Calculated properties

With DFT-r2SCAN, we obtain for a 2D form of BiSbI6 (remark: doubtful: the cell and its end members may not have kept one structure) a mixing enthalpy ΔH_mix with respect to BiI3 and SbI3 in the same 2D structure of 0.484 meV per atom.